Calculated properties

When the etch step (*O)3Si(SH) + H2O(g) → (*O)3Si(OH) + H2S(g) (H2O replacing SH) on hydroxylated α-cristobalite SiO$_2$(101) (4.9 OH/nm², single silanols) (1.63 nm² cell) is calculated with HSE06-D3(BJ)//r²SCAN+rVV10 (remark: r2SCAN+rVV10 missed its lab check on barriers; a higher saddle may lie on the way), the activation barrier (from the adsorbed state) is 1.42 eV, the transition-state energy (relative to the separated reactants) is 0.69 eV and the reverse barrier (from the adsorbed products) is 1.45 eV.
When an O atom (bonded to 2 In and 1 Zn at 1.93 to 2.16 Å) in a-InGaZnO (In:Ga:Zn = 1:1:4) (defect-free, quenched sample 1) is calculated with HSE06 on r²SCAN geometries (remark: such values missed their lab check; a learned potential made the glass), the quadrupole coupling C_Q of ¹⁷O is 3.18 MHz.
When Ta-site Mo in amorphous Ta$_{50}$Si$_{20}$N$_{30}$ (mean over sites) is calculated with PBEsol on r²SCAN geometries (remark: not checked against measurements; a learned potential made the glass), the substitution energy (against bulk Mo and bulk Ta) is 0.65 eV.
When the reaction EtOH → OEt* + H* (by O-H scission, opening one of the surface's Si-N bonds; EtOH = ethanol) on NH$_2$/NH-terminated amorphous Si$_3$N$_4$ (4.3 NH$_2$/nm², 4.3 NH/nm²) (1.16 nm² cell) is calculated with HSE06-D3(BJ)//r²SCAN+rVV10 (remark: r2SCAN+rVV10 missed its lab check on barriers; its edge-sharing tetrahedra may be unusually reactive; one patch of a glass that a learned potential made; the slab has a lower form), the activation barrier (from the adsorbed state) is 1.37 eV and the transition-state energy (relative to the separated reactants) is 0.49 eV.
When gaseous Re(OH)4 (name: tetrahydroxorhenium) is calculated with r²SCAN-D4//ωB97X-D3(BJ), the electronic energy of the quartet relative to the doublet is 0.24 eV.
We ran HSE06 on r²SCAN+rVV10 geometries on Sc-substituted Pbca HfO$_2$ (antipolar orthorhombic), Sc/(all cations) = 12.5%, compensating O vacancy site fraction = 3.12% (stress-free, one quasi-random Hf28Sc4O62 cell) (remark: not checked against measurements) and found that its energy relative to the polar Pca21 phase is -5.3 meV per formula unit.
We ran DFT (LDA) on polar orthorhombic (Pca21) HfO$_2$ with La on 6.25% of the cation sites and F on 3.12% of the anion sites (stress-free, one quasi-random Hf30La2O62F2 cell) (remark: not checked against measurements) and found that its Hill bulk modulus is 227 GPa and its Hill shear modulus is 108 GPa.
When Pd at a substitutional site in Si-I (charge +1, spin 1/2, about C3v symmetry) is calculated with r²SCAN on HSE06 geometries, the net spin on all the Pd atoms is 0.18 electrons and the net spin on all the Si atoms is 0.82 electrons.